TaCoRh6 [No. 123] | LDA (remark: doubtful: it includes the strain energy of another functional's geometry) | formation energy per atom: -0.23 eV/atom
RbUF6 [R-3] | LDA+U (remark: doubtful) | elastic stiffness c44: 5.21 GPa | Poisson's ratio (Hill): 0.294 | longitudinal sound speed in the polycrystalline material: 2.607 km/s | polycrystalline shear wave velocity: 1.408 km/s | elastic Debye temperature θD: 187.9 K